{"formula": "Cs2CdGe3Se8", "sg": "P212121", "case": "r2SCAN+rVV10 optimized structure", "xc": "mTASK", "calculated band gap Eg [eV]": 2.61, "lab value": "band gap 2.49 eV (orthorhombic)"}